When tetragonal (P42/nmc) ZrO2 with Y on 12.5% of the cation sites and compensating vacancies on 3.12% of the O sites, with the dopants filling adjacent cation planes in turn, normal to the polar phase's a axis (no applied stress or strain, modeled with a Zr28Y4O62 cell) is calculated with DFT-HSE06 (remark: the same calculation in r2SCAN+rVV10 missed its lab check; the tetragonal cell is distorted, and is tetragonal only on average), the mean static permittivity (at fixed strain) is 35.5, the lowest principal static permittivity (at fixed strain) is 23.7, the middle principal static permittivity (at fixed strain) is 33.9 and the highest principal static permittivity (at fixed strain) is 48.8.
We ran HSE06+rVV10 on r²SCAN+rVV10 geometries on one Ir atom on a free-standing trigonal-prismatic (1H) WS2 monolayer missing one S atom from its upper face (remark: the same calculation in r2SCAN+rVV10 missed its lab check) and found that its binding energy (at its deepest site, against the free atom, positive if bound) is 5.52 eV, its energy relative to the free atom (at the transition state for passing through) is -0.30 eV, its energy relative to an adatom on the pristine sheet (at its deepest site) is -2.83 eV and its energy relative to an adatom on the pristine sheet (at the transition state for passing through) is 2.39 eV.
When scandium substituting for boron (ScB) in h-BN is calculated with r²SCAN+rVV10 with HSE06 band edges + a polaron self-interaction correction (remark: less sure for a partly filled d or f shell; may be too deep; the host's gap may be too narrow), the transition level above valence band (+1/0) is 0.89 eV and the transition level below conduction band (+1/0) is 4.63 eV.
When the gas-phase reaction Ta(OtBu)5 + H2S → Ta(OtBu)4(SH) + tBuOH is calculated with PBE0-D3(BJ), the magnitude of the transition state's imaginary frequency is 655 cm-1, the S-H distance in the transition state (breaking bond) is 1.511 Å, the Ta-O distance in the transition state (breaking bond) is 2.082 Å, the O-H distance in the transition state (forming bond) is 1.373 Å and the Ta-S distance in the transition state (forming bond) is 2.849 Å.